Calculated properties

At the hybrid DFT (HSE06) level, NaTl2MnBr6 (P-1) shows a calculated energy band gap of 1.0 eV.